Computed values

Se(10-10)/Sr2PdO3(001) junction / r2SCAN+rVV10 / work of separation per unit area: 0.39 J/m2 / shortest distance across the interface: 2.58 Å / interfacial dipole: 1.00 eV